Within PBEsol+D3, Ba3GeO5 (space group P-43m) is found to have a me* of 0.41 m0. Within M11-L, MgB2GeN4 (space group I-42m) is found to have a me* of 0.65 m0. Mg2GeO4 (magnesium orthogermanate) (space group No. 164) was studied in v2-sregTM, where its me* equals 0.37 m0. Zn2BiSbO6 (space group No. 148) was studied in DFT (PBEsol), where its me* equals 0.33 m0. Within DFT (r2SCAN), LaYCu2O4 (space group No. 187) (2/2 superlattice) is found to have a me* of 1.03 m0. TeAsF (space group P3m1) was studied in DFT (LDA) (remark: doubtful), where its me* equals 0.10 m0. Within DFT (r2SCAN), K3Ta2NbO9 (space group P-3m1) is found to have a me* of 0.43 m0. LiNbOsSn (space group F-43m) was studied in hybrid DFT (HSE06), where its me* equals 0.38 m0.